DFT results

With r2SCAN, we obtain for vanadium-site tellurium in wolframite-type indium vanadate (1 of 4 replaced) a calculated maximum bandgap in the neighbourhood of the Fermi energy of 2.051 eV and a calculated E_gap (HOMO-LUMO) of 0.000 eV.
Calculations on indium-site silver in Y₂ZrInC (P4/mmm) (1 of 6 replaced) with MACE-MPA-0 (machine-learned potential) yield a ΔE_sub of 1.22 eV.
With PBEsol, we obtain for HfTiSe2Te2 (Cm) (remark: doubtful: it includes the strain energy of another functional's geometry) an E_form of -1.01 eV atom⁻¹.
Calculations on Hf₂TiPd₄As₄ (P1) with HSE12s yield a calculated E_gap (HOMO-LUMO) of 0.000 eV.
Calculations on palladium-site cadmium (next to 10 Pd and 4 Te) in Pd₁₃Te₃ (Fd3̄m) (1 of 26 replaced) with r2SCAN yield a DOS within ~0.4 eV of E_F of 0.542 states/eV per atom.
Calculations on Ta₂NbCo₉(0001) (R3̄m) (12.3 Å thick layer) with PBEsol+DMFT yield a max. long-lived d moment (PM state) of 0.472 μB, a largest equal-time local magnetic moment of any d shell of 1.729 μB and a quasiparticle mass renormalization of 1.644.
Calculations on Ga₈As₅SeSb₂ (C2) (far configuration) with r2SCAN yield a d_min(Se–Se) of 5.700 Å.
With HSE06, we obtain for Ag₅Al₃(100) (C2/m) (13.9 Å thick layer) (remark: doubtful: it includes the strain energy of another functional's geometry) an E_surf of 0.81 J m⁻².